tetragonal AgCuAl2Te4(100) surface [I-42m], d_slab = 12.1 Å / HSEsol / CBM depth below vacuum: 4.33 eV
monoclinic ZnCdS$_{2}$(010) surface [Cm], 9.8 Å film / r2SCAN+D4 / CBM depth below vacuum: 3.85 eV
monoclinic PtSn$_{4}$S$_{5}$Se$_{5}$ [Cm], two-dimensional structure, 1 layer / r2SCAN+D3(BJ) (remark: doubtful) / CBM depth below vacuum: 4.94 eV
rhombohedral LuNaSe$_{2}$(11$\bar{2}$0) surface [R$\bar{3}$m], 8.0 Å film / TASK / CBM depth below vacuum: 1.72 eV
monoclinic BiCuBaSe$_{3}$(010) surface [P2$_{1}$/m], 6.2 Å film / DFT-HSE06 / CBM depth below vacuum: 3.21 eV
monoclinic Sn$_{2}$HfS$_{2}$Se$_{4}$ [C2/m], two-dimensional structure, 2 layers / DFT-r2SCAN / CBM depth below vacuum: 5.52 eV
orthorhombic SnPbTe$_{2}$ [Amm2], two-dimensional structure, 1 layer / rSCAN (remark: doubtful) / CBM depth below vacuum: 3.10 eV
RbCaF3 [P4/mbm], (101) surface, 14.5 Å film / r2SCAN+D3(BJ)-ATM / CBM depth below vacuum: 1.51 eV
orthorhombic Lu$_{2}$S$_{2}$Te(010) surface [Immm], 5.2 Å film / DFT-r2SCAN / CBM depth below vacuum: 3.07 eV
AlBN2 [P-4m2], (100) surface, 7.0 Å film / TASK / CBM depth below vacuum: 1.99 eV
trigonal Mn$_{2}$MgO$_{8}$ [P$\bar{3}$m1], two-dimensional structure, 2 layers / LDA+U / CBM depth below vacuum: 6.71 eV
rhombohedral Al$_{2}$ScYN$_{4}$(11$\bar{2}$0) surface [R3m], 7.8 Å film / DFT-PBEsol / CBM depth below vacuum: 2.61 eV
tetragonal SiGe(001) surface [P4$_{1}$22], 9.7 Å film, hydrogen-capped / DFT-HSE06 / CBM depth below vacuum: 3.37 eV
rhombohedral ScRbTe$_{2}$(11$\bar{2}$0) surface [R$\bar{3}$m], 8.5 Å film / DFT-r2SCAN / CBM depth below vacuum: 2.86 eV
triclinic WLiNa$_{3}$O$_{5}$(010) surface [P$\bar{1}$], 11.4 Å film / DFT-HSE06 / CBM depth below vacuum: 1.10 eV
cubic AcSCl(110) surface [F$\bar{4}$3m], 7.4 Å film / DFT-PBEsol / CBM depth below vacuum: 1.77 eV
alpha-IrLi$_{2}$O$_{3}$(010) surface [C2/m], 12.6 Å film / DFT (LDA) / CBM depth below vacuum: 5.23 eV
monoclinic ZnBaP(100) surface [C2/m], 11.4 Å film / DFT-r2SCAN / CBM depth below vacuum: 2.84 eV
Mo$_{4}$TiS$_{8}$Se$_{2}$, Mo-site W (W$_\text{Mo}$) (site 2 of 4) in a sheet, 1 in 8 / HSEsol (remark: doubtful) / CBM depth below vacuum: 5.68 eV
monoclinic SnGeS$_{3}$ [P2$_{1}$/c], two-dimensional structure, 1 layer / DFT-HSE06 / CBM depth below vacuum: 3.41 eV
LiCNS [Pnma], (010) surface, 3.6 Å film / r2SCAN+D3(BJ)-ATM / CBM depth below vacuum: 1.72 eV
As [P-3m1], sheet, 2 layers / r2SCAN+D3(BJ) / CBM depth below vacuum: 4.07 eV
SrSeO4 [P21/c], (001) surface, 10.4 Å film / PBEsol+D3(BJ) / CBM depth below vacuum: 3.49 eV
NiO$_{2}$, O-site S (S$_\text{O}$) in a sheet, 1 in 24 / DFT-PBEsol (remark: doubtful) / CBM depth below vacuum: 6.42 eV